Within DFT (LDA), In2MgCa (Fm-3m) is found to have a volume per atom of 23.5 Å^3/atom.
ordered Hf0.25Ti0.75S0.75Se1.25 (P3m1) was studied in HSE06+D3(BJ) (remark: doubtful), where its calculated minimum direct band gap equals 0.563 eV.